| Compound | System | Theory | Remark | Result |
|---|---|---|---|---|
| Hf(NH$_{2}$)Cl$_{2}$* → Hf(NH)Cl$_{2}$* + H* on Hf/N-terminated HfN(100) | - | rev-vdW-DF2 | this method puts whole depositions too far uphill | energy change of the surface reaction, each species adsorbed on its own -0.31 eV |
| ligand-dissociation step Rh(cyclo[CH$_{2}$CH$_{2}$CHCHCH$_{2}$CHCHCH])* ⟶ Rh* + cyclo[CH$_{2}$CH$_{2}$CHCHCH$_{2}$CHCHCH]* at the Rh(100) surface | - | optB88-vdW//rev-vdW-DF2 | this method puts whole depositions too far uphill | energy change of the surface reaction, each species adsorbed on its own -0.27 eV |
| clean platinum (111) surface | reaction ZnEt2 → ZnEt* + Et* (dissociative adsorption), 1.07 nm² simulation cell | rev-vdW-DF2//r2SCAN+rVV10 | not checked against measurements; its electronic state is in doubt | energy of reaction, from isolated reactants to product -2.80 eV; energy change from the separated reactants to the product, at the best site located -2.86 eV |
| AlHCl2* → AlCl2* + H* on Al/Ru-terminated RuAl(110) | - | optB88-vdW//rev-vdW-DF2 | this method puts whole depositions too far uphill | energy change of the surface reaction, each species adsorbed on its own 0.08 eV |
| amorphous GeSe2 | reaction Se-Se + HCl → Se-Cl + H-Se of one molecule with one Se-Se bond, at one 2.44 Å bond picked as typical, with the attacked Se bonded to 1 Ge and 1 Se, and the leaving Se to 1 Ge and 1 Se at an angle of 93° to the bond | r2SCAN on r2SCAN+rVV10 geometries | the same calculation in r2SCAN+rVV10 missed its lab check on reaction energies; a learned potential made the glass | E(product) − E(empty glass) − E(free molecule) 0.91 eV |
| CH$_{2}$NH$_{2}$* → CHNH$_{2}$* + H* on Si/Ti-terminated Ti$_{5}$Si$_{3}$(0001) | - | RPBE//rev-vdW-DF2 | not checked against measurements; the program warned about an electronic state | energy change of the surface reaction, each species adsorbed on its own -0.62 eV |
| reaction Me-amd* → CH3NC(CH3)NCH2* + H* on Ru(10-15) precovered with 17.7 Si per nm² | 1.35 nm² cell, Me-amd: N,N'-dimethylacetamidinate | r2SCAN+rVV10//rev-vdW-DF2 | not checked against measurements; the surface itself rearranges; the layer rearranges into a lower form than its reference; an adsorbed state may be short-lived; the layer is metastable | energy change of the surface reaction, each species adsorbed on its own -0.38 eV |
| CH$_{3}$Cl* → CH$_{3}$* + Cl* on θ-CuAl$_{2}$(101) (Al/Cu-terminated) | - | optB88-vdW//rev-vdW-DF2 | not checked against measurements | energy change of the surface reaction, each species adsorbed on its own -1.87 eV |